pristine (10-10) facet of β-phase Si3N4, N atom (in C6H17HfN3; bonded to 2 C and Hf; one of 2 alike) of reacted Hf(NMe2)4 (split into C6H17HfN3 (on N and Si), H (on N) and C2H6N (on Si)), adsorption density 0.76 nm⁻²
functional: PBEsol ΔSCF on r2SCAN+rVV10 geometries
remark: its lab check passed, but had no case like this; other products may be lower
core-level N 1s binding energy (from the vacuum level of the adsorbate-free surface, calibrated to one measured line): 404.08 eV
core-level N 1s binding-energy shift (relative to the substrate's own line): 0.42 eV

fluorinated monoclinic HfO2(-111) surface (18.3 F/nm²), N atom (bonded to 2 C and Zr, and to Hf of the surface; one of 2 alike) of intact adsorbed Zr(NMe2)4, adsorption density 0.76 nm⁻²
functional: r2SCAN ΔSCF on r2SCAN+rVV10 geometries
remark: its lab check passed, but had no case like this; the surface is metastable, as it has a lower form; a bond of the surface opens
core-level N 1s binding energy (from the vacuum level of the adsorbate-free surface, calibrated to one measured line): 404.87 eV

TiN(111), with a full layer of NH in the places of the next N, surface N atom (bonded to 3 Ti, and to Si of the adsorbate; 0.1 Å above the adsorbate-free surface's top heavy atom) beside the adsorbed product of the step N-H* + SiH2Cl2 → N-SiH2Cl* + HCl, coverage 1.08 per nm²
functional: RPBE ΔSCF on r2SCAN+rVV10 geometries
remark: its lab check passed, but had no case like this; an idealized termination; the product may have lower forms
core-level N 1s binding energy (from the Fermi level, calibrated to one measured line): 396.55 eV
core-level N 1s binding-energy shift (relative to the substrate's own line): -0.67 eV